{"compound": "InAl3As3P", "space_group": "Amm2, #38", "system": "[100]–[001] shear strain: +3%", "method": "HSE", "computed Eg^dir [eV]": 1.797, "median energy of optical excitations [eV]": 5.212, "strain energy Es [meV atom⁻¹]": 3.482, "shear component of the stress tensor [GPa]": 1.581}
{"compound": "UIr2Ge2", "space_group": "I4/mmm, #139", "system": "+2% (001) biaxial strain", "method": "r²SCAN", "remark": "not the ground state; doubtful", "lowest q = 0 optical phonon frequency ν_opt (minus sign if imaginary) [cm^-1]": 84.56}